Calculated properties

HSE06 on r2SCAN geometries run on amorphous In-Ga-Zn oxide (In:Ga:Zn = 2:3:1), O atom (bonded to 2 Ga and 1 Zn at 1.83 to 1.98 Å), defect-free, quenched sample 5 (remark: such values missed their lab check; a learned potential made the glass) finished: quadrupole coupling C_Q of ¹⁷O = 6.32 MHz
DFT-r2SCAN run on amorphous phase of In-Ga-Zn-O with 1:1:2 cation stoichiometry, O atom (bonded to 1 In and 2 Zn; 2.97 Å from the defect) at an O vacancy with one H 2.2 Å away (charge -1; as H on metal; the missing O was bonded to 2 Ga and 1 Zn; the metals nearest to the vacant site are Ga at 1.6 Å, Zn at 1.7 Å, Ga at 2.7 Å, Zn at 3.1 Å and Zn at 3.2 Å) (remark: such values missed their lab check; a learned potential made the glass; metals trap two of the electrons, and in HSE06 such forms are almost never as stable as charge +1; includes a lasting rearrangement of the glass) finished: quadrupole coupling C_Q of ¹⁷O = 4.74 MHz, field-gradient asymmetry η = 0.50